Computed values

CrVN in P31m, no. 157, superlattice period 1 + 1
functional: r²SCAN
formation energy: -0.66 eV atom⁻¹

orthorhombic NiMnSi
functional: optB88-vdW
remark: doubtful: it includes the strain energy of another functional's geometry
formation energy: -0.40 eV atom⁻¹